First-principles data

## iron substituting for indium together with added hydrogen near the amorphous HfO$_2$/amorphous In$_2$O$_3$ interface, in the amorphous In$_2$O$_3$, 3.0 Å away from interface 1
r2SCAN meta-GGA results
remark: one site in one model; the glass itself may hold the carrier; includes a wider rearrangement of the stack; involves a charge at which the stack's own anions bond to each other; not checked against measurements
Fermi level above the amorphous In$_2$O$_3$ VBM at which charge states +4 and +3 have equal formation energy: 1.05 eV
Fermi level above the amorphous In$_2$O$_3$ VBM at which charge states +4 and +2 have equal formation energy: 0.58 eV
Fermi level above the amorphous In$_2$O$_3$ VBM at which charge states +3 and +1 have equal formation energy: 0.62 eV